{"formula": "trigonal SrPtSeO6", "sg": "P312, No. 149", "xc": "PBEsol", "hole effective mass mh* harmonically averaged over directions [m0]": 3.141, "modulus of rigidity (Hill average) [GPa]": 50.50, "polycrystalline Young's modulus (Hill) [GPa]": 131.9, "C11 [GPa]": 242.0, "C12 [GPa]": 124.6}
{"formula": "orthorhombic Ta2NbTiS8", "sg": "Pmm2, No. 25", "xc": "HSE06+D3(BJ)", "remark": "doubtful: the cell isn't fully relaxed", "mean atomic volume [Å3/atom]": 18.4}
{"formula": "hexagonal Hf2OSe", "sg": "P63/mmc, No. 194", "xc": "SevenNet-0 (machine-learned potential)", "remark": "doubtful: it relaxed to a cell whose proportions differ from the given one's by over 8%", "E_form [eV per atom]": -1.66}
{"formula": "LaZrAs", "sg": "P4/nmm", "xc": "HSEsol", "mean atomic volume [Å3/atom]": 24.1}
{"formula": "trigonal ZnHfN2", "sg": "P3m1, No. 156", "case": "at 5 GPa", "xc": "GW (G0W0@r²SCAN)", "theoretical E_gap [eV]": 3.31}
{"formula": "tetragonal VMnAl", "sg": "I4mm, No. 107", "xc": "HSE06", "C13 [GPa]": 119.3, "C33 [GPa]": 293.3, "C44 [GPa]": 134.1, "Poisson's ratio (Hill)": 0.233, "longitudinal sound velocity vl (polycrystalline) [km s⁻¹]": 7.853, "speed of sound (shear waves, polycrystal) [km s⁻¹]": 4.631}
{"formula": "tetragonal TaWV2Ge2", "sg": "P4mm, No. 99", "xc": "PET-MAD-S 1.6 (machine-learned potential)", "remark": "doubtful: the cell is unstable against strain in DFT", "modulus of rigidity (Hill average) [GPa]": 47.86, "polycrystalline Young's modulus (Hill) [GPa]": 133.0, "C11 [GPa]": 234.7, "C12 [GPa]": 232.7, "C13 [GPa]": 122.6, "C33 [GPa]": 380.0}
{"formula": "orthorhombic TaPt", "sg": "Pmma, No. 51", "case": "-2% [001] uniaxial strain", "xc": "MACE-MPA-0 (machine-learned potential)", "remark": "without LO-TO splitting", "highest phonon wavenumber at q = 0 (without LO–TO splitting) [cm^-1]": 154}